{"compound": "ZnCdIn4O8", "space_group": "F-43m", "method": "WC", "remark": "doubtful: it includes the strain energy of another functional's geometry", "energy relative to the composition-weighted average of CdIn2O4 and ZnIn2O4 in their Fd-3m forms [meV atom⁻¹]": 10.06}